Ge2SiC in Pmn2_1, neutral C-site vacancy (VC), 32-atom supercell, referenced to the pure elements by PBEsol => formation energy 1.4 eV
niobium carbide NbC in F-43m, neutral H interstitial (H_i), C-rich environment, 32 atoms per supercell by SevenNet-l3i5 (machine-learned potential) => formation energy -0.1 eV
Hg2STe in P6_3mc, neutral Hg-site vacancy (VHg) (next to 1 S and 3 Te), 32-atom supercell, referenced to the pure elements by r2SCAN => formation energy 1.2 eV
GeSiO4 in Cmmm, neutral O-site vacancy (VO) (next to 1 Ge and 2 Si), in-plane biaxial strain of -1.5%, (001)-oriented ({001} in the tetragonal setting), supercell size 24 atoms, elemental reference states by MACE-MPA-0 (machine-learned potential) => formation energy 4.8 eV
2H-MoTe2 in P6_3/mmc, neutral Mo antisite on the Te site (MoTe), Mo-rich environment, 24 atoms per supercell by rev-vdW-DF2 => formation energy 3.8 eV